Calculated properties

| crystal | symmetry | system | method | γ_surf [J m-2] |
|---|---|---|---|---|
| bridgmanite (MgSiO3) | Pnma | (140) surface | r2SCAN+U | 1.2 |
| RuScSi | Pnma | (201) surface | DFT (r2SCAN) | 1.8 |
| alpha-ZnCl2 | - | (112) surface | DFT (r2SCAN) | 0.3 |
| IrMoSi | Pnma | (012) surface | DFT (r2SCAN) | 2.5 |
| D024 TiPd3 | P63/mmc | (20-21) surface | DFT (r2SCAN) | 2.0 |
| V5Pt | C2/m | (31-1) surface | DFT (r2SCAN) | 3.0 |
| Fe3MnTa2 | P6_3/mmc | (11-21) surface | DFT (r2SCAN) | 2.9 |
| MgMoN2 | P63/mmc | (10-14) surface | DFT (r2SCAN) | 2.9 |
| WHfSi | Pnma | (112) surface | DFT (r2SCAN) | 2.6 |
| Rh2CeB2C | I4/mmm | (001) surface | DFT (r2SCAN) | 1.9 |
| YPS4 | I4_1/acd | (112) surface | DFT (r2SCAN) | 0.3 |
| V2NbC | Cmcm | (130) surface | DFT (r2SCAN) | 3.0 |
| C4N4Te | P212121 | (112) surface | r2SCAN+rVV10 | 0.2 |
| TiAsTe | Immm | (011) surface | r2SCAN+rVV10 | 0.6 |
| RuAl2 | Fddd | (131) surface | DFT (r2SCAN) | 2.1 |
| Au7Ni | Fm-3m | (111) surface, spin-unpolarized | DFT (r2SCAN) | 1.0 |